First-principles data

P21/c HfO2 with S substituting for 3.12% of the anions, Hf32O62S2 supercell, zero stress / LDA (remark: not checked against measurements) / energy above the polar orthorhombic phase (Pca2_1) -55.7 meV per formula unit
vapor-phase conversion of HfF4 and SiCl(CH3)3 into HfClF3 and SiF(CH3)3 by exchange of ligands / ωB97M-V//ωB97X-D3(BJ) (remark: not checked against measurements) / enthalpy barrier at 298 K with respect to the free reactants on the singlet potential energy surface 26.7 kJ/mol
reaction Ru(hfac)2(CO)2* → Ru(hfac)(CO)2* + hfac* on Ru(0001) precovered with 5.0 H per nm², 1.59 nm² cell, hfac: hexafluoroacetylacetonate / RPBE//rev-vdW-DF2 (remark: the search may have missed a lower arrangement of the layer; DFT didn't follow the whole path; the reactant is unbound in this method, so this means little; the top lies below the separated reactants or products) / intrinsic activation energy of the surface step, from the adsorbed reactant -0.17 eV
clean niobium (110) surface, ordered monolayer of the phosphonic acid C18H39O3P (R-PO(OH)2 → RPO3H* + ½ H2, R = octadecyl), areal density 3.72 nm⁻², 2-molecule supercell / rev-vdW-DF2 (remark: this kind of calculation missed its lab check; such changes were mostly too negative) / overlayer-induced change in work function ΔW -2.00 eV